Crystal, Symmetry, Case, lab value, Method, Remark, Result
TaVS₅, "Pm, no. 6", at 9 GPa, -, LDA, -, volume 15.8 Å³/atom
HfZrTi₂Si₄, "Pm, no. 6", -, -, SevenNet-l3i5 (machine-learned potential), -, formation energy -0.81 eV/atom
CrMn5GaGe, Amm2, +3.6% shear strain between [001] and [010], -, PBEsol, doubtful, density of states within about 0.2 eV of the Fermi level 1.007 states/eV per atom; spin polarisation near the Fermi level 25.83 %; largest spin moment on one atom 1.590 μB; energy relative to the unstrained cell 3.320 meV/atom; shear stress 2.579 GPa
Cu₆AlSn, "Pmm2, no. 25", -, -, SevenNet-0 (machine-learned potential), -, formation energy -0.09 eV/atom
Al3P2As, Imm2, -, -, GFN1-xTB (tight binding), -, shear modulus (Hill average) 35.37 GPa; Young's modulus (Hill average) 90.70 GPa; Poisson's ratio (Hill average) 0.282; Vickers hardness (empirical estimate) 5.341 GPa; longitudinal speed of sound in a polycrystal 6.436 km/s; transverse speed of sound in a polycrystal 3.545 km/s
alpha-manganese(IV) oxide, -, FM ordering, MnO2 (phase not stated): formation enthalpy -518 kJ/mol (298 K), revPBE, doubtful: it includes the strain energy of another functional's geometry, formation energy -1.55 eV/atom
2H-WSSe, -, -, -, optB88-vdW, -, electron effective mass 0.55 m_e
NaReO4, I41/a, +3.6% biaxial strain in the (001) plane, -, r2SCAN+rVV10, doubtful, hole mass (harmonic mean over directions) 3.146 m_e
Al₄SbAs₃, "P4̄3m, no. 215", -, -, PBE+D3(BJ), doubtful: it includes the strain energy of another functional's geometry, formation energy -0.30 eV/atom
Pd₂Ni₂AuIn₅, "Pm, no. 6", -, -, LAK, doubtful, density of states within about 0.2 eV of the Fermi level 0.368 states/eV per atom
Ti₆Co₈Ni₈Ge₇, "Fm3̄m, no. 225", -, -, PBE, -, magnetic moment 0.00 μB/atom
TiMoN₂, "P3̄m1, no. 164", fixed ZrMoN₂ cell, -, PBE, -, mean Fermi velocity 3.186 10⁵ m/s